Calculated properties

PBEsol predicts that RuCo2Pt2Al5 intermetallic [Amm2] has a formation energy of -0.77 eV per atom. r2SCAN predicts that substitutional Fe on the Ni site (Fe_Ni) in nickel zinc germanide (Ni2Zn3Ge) [Fd-3m] (1 out of 8) has a substitutional energy of 1.00 eV. HSE06 predicts that the (001) surface plane of hafnium titanium nitride (Hf4TiN5) [I4/m] (6.7 Å thick film) has an average DOS within approximately ±0.2 eV of the Fermi level of 0.257 states/eV per atom. r2SCAN gives Heusler TmAg2In a magnetic moment of 0.40 μB per atom. WC gives YBiMo2N6 [C2/c] (remark: doubtful: it includes the strain energy of another functional's geometry) a formation energy of -0.49 eV per atom. PBEsol gives substitutional Si on the Bi site (Si_Bi) in InBi intermetallic [P4/nmm] (25% Si-doped) a c of 4.974 angstrom, an average distance from the impurity site to the 4 nearest atoms of 2.824 angstrom and a volumetric strain based on volume per atom of -4.211 %. r2SCAN+rVV10 gives I substituting for Se (site 3 of 5) in Ge8SSe7 [Pm] (1 in 14) a substitutional energy of 1.05 eV. MS-B86bl gives the (10-10) surface of Pd2AgSn2 [P-3m1] (11.8 Å film) a WF of 4.39 eV. r2SCAN+rVV10 predicts that Ta2Nb2SeS11 [Pm] has an optical absorption threshold at 10 per micron of 1.333 eV, a reflectivity R(λ = 589 nm) of 42.37 %, a refractive index at 589 nm of 4.413, an optical extinction coefficient at a wavelength of 589 nm of 1.153, a refractive index at 193 nm of 1.764 and an optical extinction coefficient at a wavelength of 193 nm of 2.257. r2SCAN gives the (101) surface plane of BaMgAu intermetallic [P4/nmm] (11.9 Å thick film) an average DOS within approximately ±0.2 eV of the Fermi level of 0.764 states/eV per atom. WC gives the (100) surface plane of lead tin telluride (PbSn2Te3) [Immm] (6.7 Å thick film) a theoretical bandgap of 0.00 eV. r2SCAN predicts that Li substituting for Ga (9-fold site) in LaPt6Ga4 [P-6m2] (1 in 12) has a unit-cell edge length a of 7.296 angstrom, a c of 3.953 angstrom, an average distance from the impurity site to the 9 nearest atoms of 2.540 angstrom and a volumetric strain based on volume per atom of -1.091 %.